{"formula": "Sr2InSnN", "sg": "P21/m", "xc": "r²SCAN+rVV10", "field gradient Vzz (N) [×10²¹ V/m²]": 3.03, "field gradient's asymmetry (N)": 0.37, "quadrupole coupling size (N) [MHz]": 1.50, "highest NQR line (N) [MHz]": 1.26}
{"formula": "rhombohedral MnNi4Al3", "sg": "R-3m", "xc": "r2SCAN", "field gradient Vzz (Mn) [×10²¹ V/m²]": -0.29, "field gradient's asymmetry (Mn)": 0.00, "quadrupole coupling size (Mn) [MHz]": 2.27, "highest NQR line (Mn) [MHz]": 0.682}